First-principles data

According to DFT (LDA), rock salt indium nitride has a density of states within about 0.4 eV of the Fermi level of 0.044 states/eV per atom. According to r2SCAN+SOC, Hf substituting for Ta in tantalum nitride (#187) (12.5% Hf doping, -2.4% biaxial strain in the (0001) plane) has a density of states within about 0.4 eV of the Fermi level of 0.209 states/eV per atom. At the DFT (LDA) level, As substituting for Si in nickel disilicide (#71) (+2% biaxial strain in the (110) plane, 1/16 doping) shows a density of states within about 0.4 eV of the Fermi level of 0.294 states/eV per atom. At the DFT-PBE level, O substituting for C (next to 2 Nb and 4 Ta) in NbTaCN (#6) (O doping level: 12.5%) shows a density of states within about 0.4 eV of the Fermi level of 0.425 states/eV per atom. At the rSCAN level, P substituting for N (next to 5 Ti and 1 Zr) in ordered Zr0.25Ti0.75N (#65) (1 out of 16) shows a density of states within about 0.4 eV of the Fermi level of 0.420 states/eV per atom. At the DFT-r2SCAN level, a neutral Ge-site vacancy in Ge2SiC (#115) (32-site supercell) shows a density of states within about 0.4 eV of the Fermi level of 0.187 states/eV per atom. According to DFT (LDA), Ti substituting for Nb (site 2 of 2) in Nb3Sb (#131) (8.33% Ti doping, -1.6% biaxial strain in the (001) plane) (remark: doubtful) has a density of states within about 0.4 eV of the Fermi level of 0.686 states/eV per atom. According to DFT-PBEsol, a neutral Ge vacancy (site 4 of 5) in SnGe5Si2 (P3m1) (32-atom cell) has a density of states within about 0.4 eV of the Fermi level of 0.210 states/eV per atom. At the DFT-PBEsol level, S substituting for N in molybdenum mononitride (#194) (1 out of 16) shows a density of states within about 0.4 eV of the Fermi level of 0.448 states/eV per atom. According to DFT-PBEsol, TaNbCo4 (F-43m) has a density of states within about 0.4 eV of the Fermi level of 1.457 states/eV per atom. According to DFT-r2SCAN, Ta6CN5 (#38) has a density of states within about 0.4 eV of the Fermi level of 0.125 states/eV per atom. At the TPSS level, MoZr3C4 (#166) shows a density of states within about 0.4 eV of the Fermi level of 0.269 states/eV per atom. According to DFT-PBE, a neutral H interstitial in BeNi (P4/mmm) (under -0.8% of biaxial strain in the (001) plane, 32-atom cell) has a density of states within about 0.4 eV of the Fermi level of 0.389 states/eV per atom. At the DFT-PBE level, Al2CuNi (#123) shows a density of states within about 0.4 eV of the Fermi level of 0.238 states/eV per atom, a shear modulus (Hill average) of 63.11 GPa, a Young's modulus (Hill average) of 164.4 GPa, an elastic constant C11 of 181.8 GPa, an elastic constant C12 of 118.2 GPa and an elastic constant C13 of 119.7 GPa. At the DFT (LDA) level, ZnCd2Mn3Te6 (P312) (remark: not the ground state) shows a density of states within about 0.4 eV of the Fermi level of 0.510 states/eV per atom, a spin polarisation near the Fermi level of -6.13 % and a largest spin moment on one atom of 4.038 μB. According to AM05, Fe2YSi2 (#139) (remark: doubtful) has a density of states within about 0.4 eV of the Fermi level of 0.832 states/eV per atom.